First-principles data

the surface reaction MoBr2_ads → MoBr_ads + Br_ads on Mo(110) with 23.2 × 10¹⁴ cm⁻² of preadsorbed B (1.12 nm² of surface per periodic cell) was studied in rev-vdW-DF2 (remark: this method missed its lab check on clean surfaces' barriers; no saddle, as the path falls straight to the products), where its energy of the proposed path's top above the adsorbed reactant equals 0.00 eV and its energy of the proposed path's top above the separately adsorbed products equals 0.41 eV.
Within r2SCAN+rVV10//rev-vdW-DF2, the dissociation of Ru(cyclo[C(CH2CH2)CHCHCHCHCH])(CHD)* into Ru(CHD)* and cyclo[C(CH2CH2)CHCHCHCHCH]* on the Ru(10-15) surface (chd: 1,3-cyclohexadiene) (remark: the same calculation in rev-vdW-DF2 missed its lab check; a bond is so stretched that an adsorbate may be little more than its pieces; no saddle, and the path may rise further) is found to have an energy of the proposed path's top above the adsorbed reactant of 0.01 eV.